Calculated properties

[HISS] K2HfTaO6 [No. 225], Rb-on-K substitution, 1 in 8: DOS within ~0.4 eV of E_F = 0.394 states/eV per atom
[r2SCAN+rVV10] Fe₂Ta₅Ti [P4̄m2]: DOS within ~0.4 eV of E_F = 0.814 states/eV per atom
[r2SCAN+SOC] Mg2Pd3Sn3 [P63/mcm]: DOS within ~0.4 eV of E_F = 0.321 states/eV per atom
[HSE06] Y-124 (Y-124), Li-on-Cu substitution (Li_Cu) (site 1 of 2), x_Li = 25%: DOS within ~0.4 eV of E_F = 0.125 states/eV per atom
[PBEsol] As₄MgRu₆ [P6̄m2]: DOS within ~0.4 eV of E_F = 0.645 states/eV per atom
[r2SCAN+rVV10] Ni3In [P63/mmc], Pb substituting for In, 1 in 6: DOS within ~0.4 eV of E_F = 0.854 states/eV per atom, DOS spin polarization near E_F = -35.80 %, maximum spin magnetic moment on a single atom = 0.269 Bohr magnetons
[PBEsol] AgCuGa₂V₄ [Pm]: DOS within ~0.4 eV of E_F = 0.721 states/eV per atom, Voigt–Reuss–Hill shear modulus = 59.36 GPa, Hill-averaged Young's modulus = 158.1 GPa, Γ-point frequency of the computational cell's topmost phonon branch = 322.9 cm-1, E_mix (ref. V₂CuGa and V₂AgGa, both P21/m) = 11.04 meV/atom, Poisson's ratio (Hill) = 0.331
[r2SCAN+D3(BJ)-ATM] Nb3S4 [P63/m], Zn substituting for Nb, 1 in 12: DOS within ~0.4 eV of E_F = 0.339 states/eV per atom
[HISS] CaHfPd6 [P4/mmm]: DOS within ~0.4 eV of E_F = 0.221 states/eV per atom
[BLYP] MoSnTi [I4/mmm]: DOS within ~0.4 eV of E_F = 0.867 states/eV per atom
[r²SCAN] BaAu3Bi3 [P63/m], neutral Bi vacancy, 28-atom cell: DOS within ~0.4 eV of E_F = 0.364 states/eV per atom
[r2SCAN+rVV10] Ag₇Cu [I4/mmm], neutral Cu-site vacancy (V_Cu), cell size N_atoms = 32: DOS within ~0.4 eV of E_F = 0.265 states/eV per atom